DFT results

1. rhombohedral potassium niobium oxide (R3m, No. 160), +2% biaxial strain in the (0001) plane: PBE strain energy Es 7.305 meV per atom, mean biaxial stress (tension positive) 4.267 GPa